BeCN₂ (Pca2₁, orthorhombic)
functional: r²SCAN
average volume per atom: 7.7 Å3/atom